First-principles data

* Cu adatom on free-standing monolayer InSe: dielectric-dependent range-separated hybrid r2SCAN most stable charge state for EF at midgap 1 e, most positive stable charge state 1 e, smallest stable q (signed) -1 e
* N on As's site in free-standing monolayer arsenene (buckled honeycomb): dielectric-dependent range-separated hybrid r2SCAN (remark: a charge is only barely stable) most stable charge state for EF at midgap 0.00 e, most positive stable charge state 1 e, smallest stable q (signed) -1 e
* an adatom of Ti on free-standing monolayer 2H-WSe2: r2SCAN+rVV10 most stable charge state for EF at midgap 1 e
* O on an inner site of N in free-standing monolayer MoSi2N4: dielectric-dependent range-separated hybrid r2SCAN most stable charge state for EF at midgap 1 e, most positive stable charge state 1 e, smallest stable q (signed) 0.00 e
* an adatom of F on free-standing monolayer 1T-HfSe2: rev-vdW-DF2 most stable charge state for EF at midgap -1 e
* I on Se's site in free-standing monolayer 2H-MoSe2: r2SCAN+rVV10 (remark: a further charge may be stable) most stable charge state for EF at midgap 1 e
* Nb_Mo–H_ad defect pair in a free-standing trigonal-prismatic (2H) MoS2 monolayer: DFT-HSE06 most stable charge state for EF at midgap 0.00 e, one and only stable charge state 0.00 e
* S_i within the layer of freestanding monolayer WS2 (2H phase) under a biaxial tensile strain of 4%: dielectric-dependent range-separated hybrid r2SCAN most stable charge state for EF at midgap 0.00 e, most positive stable charge state 1 e, smallest stable q (signed) 0.00 e